DFT results

diantimony trisulfide (Sb2S3) (C2/m, #12), two-dimensional crystal, 1 ML / PBE+D3(BJ) / cleavage energy E_cl: 0.3 J m⁻²
ordered Hf0.4Zr0.6N (C2/m, #12), neutral vacant N site (site 3 of 3), calculated in a cell of 30 atoms / revTPSS / DOS within ~0.4 eV of E_F: 0.333 states/eV per atom
In2Ga3As4Sb (R3m), (11-20) surface, 4.2 Å film / DFT-LDA / E_vac − E_CBM: 3.8 eV
(001)-oriented rocksalt nickelous oxide surface, film thickness 6.1 Å / GGA-PBE (remark: doubtful) / WF: 4.0 eV [measured: NiO (NaCl type, Fm-3m): work function = 5.55 eV]
tricobalt tetraselenide (Co3Se4) (C2/m, #12), (001)-oriented surface, film thickness 15.8 Å / MACE-MPA-0 (machine-learned potential) / surface energy γ: 0.9 J m⁻²
gallium mononitride (GaN), O replacing N, -0.75% biaxial strain in the (0001) plane, 1/18 doping / GGA-PBEsol / unit-cell parameter a: 3.159 Å / cell parameter along the c axis: 5.246 Å / mean dopant-site bond length (CN = 4): 2.010 Å / atomic volume change ΔΩ/Ω_0: 0.749 %
(11-20)-oriented Cd2ZnSTe2 surface (P3m1, #156), film thickness 8.6 Å / DFT-LDA / ionization potential: 5.6 eV
(100)-oriented LuZrAu4 surface (C2/m, #12), film thickness 4.4 Å / r²SCAN / WF: 4.7 eV
(001)-oriented Mn2AlSb surface (P21, #4), film thickness 4.9 Å / revPBE / WF: 4.0 eV
Mn2CdSi (P4/mmm) / GGA-PBE / calculated band gap E_g: 0.0 eV
MoP (P-6m2), (11-20) surface, 8.0 Å film / rev-vdW-DF2 / DOS within ~0.2 eV of E_F: 0.938 states/eV per atom
B12AsP (R3m) / HSE06@PBE / calculated widest gap in the density of states around E_F: 3.302 eV / calculated highest occupied to lowest unoccupied eigenvalue gap: 3.302 eV
(110)-oriented fluorite-type nickel disilicide surface, film thickness 13.5 Å / r²SCAN / surface energy γ: 1.2 J m⁻²
Mn3Fe3Si2 (P-6m2, #187) / revPBE / DOS within ~0.4 eV of E_F: 1.012 states/eV per atom / spin polarisation in the vicinity of the Fermi level: -1.67 % / highest spin magnetic moment among all atomic sites: 1.547 Bohr magnetons
ordered In0.5Al0.5N (I-42d, #122) / HSE / calculated minimum direct band gap: 2.720 eV [measured: In0.5Al0.5N (alloy, wurtzite, P63mc): optical gap = 2.56 eV (film, sputtered on sapphire, degenerate n-type 10^20-10^21 cm-3, Burstein-Moss shifted)]
(100)-oriented Co2InSb surface (P21, #4), film thickness 9.9 Å / GGA-PBEsol / surface energy γ: 1.3 J m⁻²
AgZr2 (I4/mmm), (001) surface, 18.2 Å film / GGA-PBE / ⟨d_NN⟩: 3.017 Å / extent of the slab's atomic coordinates along the surface normal: 15.88 Å / shortest interatomic distance: 2.995 Å
(11-20)-oriented Al2NP surface (P3m1, #156), film thickness 5.2 Å / SCAN (remark: doubtful: it includes the strain energy of another functional's geometry) / surface energy γ: 0.8 J m⁻²
ordered InSe0.5S0.5 (P63mc, #186) / rVV10 / VRH shear modulus G: 13.80 GPa / Hill-averaged Young's modulus: 35.76 GPa / elastic constant C11: 63.70 GPa / elastic constant C12: 21.93 GPa / elastic constant C13: 14.86 GPa
GeSiO4 (Pmn21), (100) surface, 8.3 Å film / HSE06@PBE / E_vac − E_CBM: 5.3 eV
copper indium ditelluride (CuInTe2) (P-4m2, #115), two-dimensional crystal, 3 layers thick / PBE+D3(BJ) / ionization potential: 4.3 eV
(11-20)-oriented In2AlP2As surface (P3m1, #156), film thickness 10.4 Å / rev-vdW-DF2 (remark: doubtful: it includes the strain energy of another functional's geometry) / surface energy γ: 0.8 J m⁻²
(11-20)-oriented In4AlN2Sb3 surface (R3m, #160), film thickness 6.2 Å / r2SCAN+D3(BJ)-ATM / E_vac − E_CBM: 4.6 eV
bismuth oxytelluride (Bi2O2Te) (I4/mmm, #139), (101)-oriented surface, film thickness 3.8 Å / PBE+D3(BJ) / E_vac − E_CBM: 3.8 eV